Crystal & Case & Functional & Remark & ΔE$_{B}$(S 2p) relative to S_O (q = 0) [eV] \\
\hline
monoclinic HfO$_{2}$ & sulfur incorporated on the oxygen sublattice paired with sulfur incorporated on the oxygen sublattice, charge +2, on the O site with 3 Hf at 2.04 to 2.14 Å, atom: S with 1 S at 2.07 Å, 4 Hf at 2.42 to 3.21 Å and 2 O at 2.63 to 2.67 Å, part of the defect & PBEsol ΔSCF on r²SCAN geometries & such values missed their lab check, which had only other elements & 2.48 \\